DFT results

PBEsol run on CaF2-type CoSi₂ finished: electron-phonon coupling constant λ = 0.380, electrons' mean free path at 300 K = 10.83 nm
r²SCAN run on HfGe₂ (space group #70), on the lattice of TiGe2 finished: electron-phonon coupling constant λ = 0.326, electrons' mean free path at 300 K = 14.13 nm